At the LDA level, neutral H(i) in β-H2CdO2 ((0001) biaxial strain ε = +1% (indexed on the ordered crystal's axes), 45 atoms per cell, elemental reference states) (remark: doubtful: it includes the strain energy of another functional's geometry) shows a defect formation energy of -0.03 eV.
At the PBEsol level, barium cuprate (space group #63) shows a density of states N(E) averaged over approximately E_F ± 0.2 eV of 0.171 states/eV per atom.
At the r2SCAN level, a (100)-oriented GaAlTeO6 surface (space group #113) (6.9-Å-thick slab) shows a CBM depth below vacuum of 6.30 eV.
At the PBE level, Zn2AlCr3S8 (space group #166) shows a ΔE_f of -0.84 eV atom⁻¹.
According to PBE, the (001) surface of FeSi-type OsSi (space group P213) (7.2 Å film) has a vacuum work function of 4.86 eV.
At the PBEsol+D3(BJ) level, Ga3Al3N3As2P (space group #157) shows a density of states N(E) averaged over approximately E_F ± 0.4 eV of 0.105 states/eV per atom.
According to HSE06@PBE, InGaO2 (space group #160) has a computed energy band gap of 0.57 eV.
At the PBEsol level, a (11-20)-oriented wurtzite zinc(II) sulfide surface (7.6-Å-thick slab) shows a surface energy of 0.47 J m⁻².
According to PBE, Bi(Si) in vanadium disilicide (space group #151) (1 in every 18 substituted) has a density of states N(E) averaged over approximately E_F ± 0.4 eV of 0.485 states/eV per atom.
At the PBEsol level, a neutral Ru vacancy in BiRuO3 (space group R3c) (30-atom cell, from the pure elements) shows a defect formation energy of -0.40 eV.
According to revPBE, the (110) surface of HfTi2N2O (space group I4mm) (8.6 Å film) has a density of states N(E) averaged over approximately E_F ± 0.2 eV of 0.466 states/eV per atom.
According to PBE+D3(BJ), Ga2SeS (space group P3m1) has a lattice parameter a of 3.694 Å, a lattice parameter c of 15.62 Å, a density ρ of 4.507 g/cc, an average nearest-neighbor distance of 2.418 Å and an avg. interlayer spacing of 7.808 Å.
According to PBEsol, Cr4MnVO8 (space group #216) (remark: not the ground state) has a ΔE_f of -1.85 eV atom⁻¹.
At the PBEsol level, a (11-20)-oriented CdMnTe2 surface (space group #156) (6.8-Å-thick slab) (remark: not the ground state) shows a largest single-site spin moment (m_max) of 4.273 μ_B.
According to PBE, the (100) surface of orthorhombic MgGeN2 (space group Pna21) (13.9 Å film) has a CBM depth below vacuum of 3.51 eV.
At the HSE06 level, a neutral Sc-on-In antisite in Sc2InN3 (space group C2/m) (24-atom cell) shows a computed widest DOS gap near the Fermi level E_F of 1.942 eV and a computed E_gap (HOMO-LUMO) of 1.942 eV.
At the LDA level, a (001)-oriented rock-salt zirconium mononitride surface (space group #225) (9.2-Å-thick slab) (remark: doubtful: it includes the strain energy of another functional's geometry) shows a surface energy of 1.95 J m⁻².
According to PBEsol, Cd(Al) in rhombohedral perovskite lanthanum aluminum oxide (1 in every 8 substituted) has a substitution energy of 8.58 eV.
According to PBE, Li2F (space group #164) has a lattice parameter a of 2.893 Å, a lattice parameter c of 5.070 Å, a density ρ of 1.486 g/cc, an average nearest-neighbor distance of 2.042 Å and a min. internuclear distance of 2.042 Å.
At the PW91 level, a (100)-oriented Ge2Si surface (space group #31) (H-terminated 6.0 Å slab) shows an ionisation energy of 4.75 eV.
According to EAM (force field), gold (space group #229) has an elastic tensor component C11 of 148.7 GPa, an elastic tensor component C12 of 156.6 GPa and an elastic tensor component C44 of 53.32 GPa.
At the r2SCAN level, Hf2TiZrO8 (space group #111) shows a ΔE_f of -3.72 eV atom⁻¹.
According to AM05, a (001)-oriented InScO3 surface (space group #12) (13.1-Å-thick slab) (remark: doubtful: it includes the strain energy of another functional's geometry) has a surface energy of 0.72 J m⁻².
According to LDA, a (10-10)-oriented aluminium sulphide surface (space group #167) (5.2-Å-thick slab) has a CBM depth below vacuum of 3.84 eV.